When the recoil ejection of Ti from the surface of bare TiN(100) modified by O replacing N (1.4 per square nanometre) (kick along the outward normal to the Ti atom, which has 4 Ti-N and 1 Ti-O bonds to the surface and lies 0.20 Å below the highest atom, 0.71 nm² cell at 0 K) is calculated with RPBE on r2SCAN geometries (remark: not checked against measurements; the free atom's calculated spin isn't the real one's), the energy to remove a neutral Ti atom to infinity without relaxation is 8.35 eV.
When the recoil ejection of F from the surface of initially clean W(110) with 28.3 F atoms added per nm² (kick along the outward normal to the F atom, which has 1 F-W bond to the surface and is outermost, 0.85 nm² cell at 0 K) is calculated with RPBE on r2SCAN geometries (remark: the same calculation in r2SCAN missed its lab check on differences between elements' cohesive energies), the energy to remove a neutral F atom to infinity without relaxation is 6.19 eV.
When the recoil ejection of Si from the surface of amorphous SiO2 with 4.1 Si-CH3 per nm² (kick along the outward normal to the Si atom, which has 4 Si-O bonds to the surface and lies 5.60 Å below the highest atom, 1.45 nm² cell at 0 K) is calculated with HSE06 on r2SCAN geometries (remark: not checked against measurements; a learned potential made the glass), the energy to remove a neutral Si atom to infinity without relaxation is 21.21 eV.
We ran r2SCAN meta-GGA on the recoil ejection of F from the surface of Si(111), with one H on each top Si atom, then modified (added HF: 2.6 per nm²) (kick along the outward normal to the F atom, which has 1 F-Si bond to the surface and is outermost, 1.15 nm² cell at 0 K) (remark: this method missed its lab check on differences between elements' cohesive energies) and found that its energy to remove a neutral F atom to infinity without relaxation is 6.76 eV.